Cd(NO3)(OH)·H2O (Pbca) by r²SCAN+rVV10 shifted to the HSE06 gap => refractive index at long wavelengths 1.65, electronic permittivity 2.71, refractive index at 589 nm 1.67, birefringence at long wavelengths 0.190, birefringence at 589 nm 0.204, Abbe number 45
MnCo5 (Cmmm) by r²SCAN => plasma frequency 6.21 eV, rms Fermi velocity 4.66 ×10⁵ m/s, resistivity times mean free path 7.77 ×10⁻¹⁶ Ω m², lowest plasma frequency 5.86 eV, highest plasma frequency 6.52 eV, resistivity times mean free path along best axis 6.74 ×10⁻¹⁶ Ω m²
Mg2S8Sc3V (R-3m) by r²SCAN => electron density of states mass 1.8 m_e, effective density of conduction states at 300 K 6e+19 per cm³, distance to the next conduction band of its spin 0.82 eV, hole mass 6.6 m_e, hole density of states mass 6.6 m_e, effective density of valence states at 300 K 4.3e+20 per cm³
MnP2RbSe7 (P1) by r²SCAN+rVV10 => volume 27.1 Å³/atom
Zn(NO3)2·2H2O (P21/c) by HSE => theoretical band gap 5.42 eV
Ba5Pt2Zn5 (C2/m) by r²SCAN => absorption of a small sphere in water (400 to 700 nm) 31 μm²/μm³, absorption of a small sphere in water (700 to 1350 nm) 7.6 μm²/μm³
NiAuZn (Cm) by r²SCAN => mean Bader charge (Ni) 0.07 e, mean Bader charge (Au) -0.59 e, mean Bader charge (Zn) 0.52 e
FeZn (I4/mmm) by r²SCAN => net magnetic moment 1.25 μB/atom
Tl2CeYS4 (P2/m) by r²SCAN+rVV10 => theoretical band gap 0.80 eV
FeNNa (P21/c) by r²SCAN + SOC => orbital moments (spins along [1 0 −2], Fe) 0.038 μB, orbital moments (spins along [1 0 −2], N) 0.003 μB, orbital moments (spins along b, Fe) 0.027 μB, orbital moments (spins along b, N) -0.001 μB
Ba2PtZn3 (Fmmm) by r²SCAN => shear modulus 12.0 GPa, Young's modulus 32.7 GPa, Poisson ratio 0.36, density 6.82 g/cm³, hydrostatic bulk modulus 39.7 GPa, universal anisotropy index 0.24
tribarium tungstate (Ba3WO6) (Fm-3m) by r²SCAN shifted to the HSE06 gap => onset of direct absorption at 10 per μm 5.17 eV, direct absorption at 589 nm 0.00 per μm, efficiency of an ideal solar cell 0.5 μm thick by direct absorption 0.0 %
Rb3Ce2ThS6 (C2/m) by r²SCAN+rVV10 => volume 29.2 Å³/atom
Cd2Na3O6Sb (C2/m) by r²SCAN => theoretical band gap 2.18 eV
IrRh5Zr6 (Immm) by r²SCAN => electrons per atom (filled shells, Zr 4d) 2.9, band centre from the Fermi level (filled shells, Zr 4d) -3.09 eV, electrons per atom (filled shells, Rh 4d) 8.3, band centre from the Fermi level (filled shells, Rh 4d) -3.20 eV, electrons per atom (filled shells, Ir 5d) 8.0, band centre from the Fermi level (filled shells, Ir 5d) -3.65 eV
Au4BiPd3 (I4/mmm) by r²SCAN => resistivity times mean free path along worst axis 16.3 ×10⁻¹⁶ Ω m²
Sr2Au3P (Pmm2) by r²SCAN => unscreened plasma energy of free electrons 4.20 eV, least unscreened plasma energy over polarisations 2.98 eV, lowest plasmon 11.39 eV, sunlight absorbed by an opaque piece 55 %, daylight through a 10 nm film 47 %, width of hyperbolic range 0.00 eV
AgCu3 (I4/mmm) by r²SCAN => width of hyperbolic range 0.00 eV, mean interband ε2 from 800 to 2500 nm 1.2
Nb3Co5B2 (P4/mbm) by r²SCAN => elastic constant (C11) 341 GPa, elastic constant (C12) 193 GPa, elastic constant (C13) 197 GPa, elastic constant (C33) 315 GPa, elastic constant (C44) 155 GPa, elastic constant (C66) 101 GPa
CaIrSi3 (I4mm) by r²SCAN => states at Fermi level with spin-orbit coupling 0.38 per eV per atom, cohesive energy with spin-orbit coupling 5.14 eV/atom
cubic praseodymium(III) oxide by r²SCAN => mean Bader charge (Pr) 2.17 e, mean Bader charge (O) -1.45 e
Ag4Ca3Zn2 (C2/m) by r²SCAN => states at the Fermi level per eV per atom of its element (Ca 3d) 0.46, states at the Fermi level per eV per atom of its element (Ag 4d) 0.029, states at the Fermi level per eV per atom of its element (Zn 3d) 0.005
Br6CsLiPt (P312) by r²SCAN+rVV10 => mean electron effective mass 5.30 m_e
La2O2(CO3) (Ama2) by r²SCAN + SOC => valence spin splitting 9 meV, conduction spin splitting 0.00 meV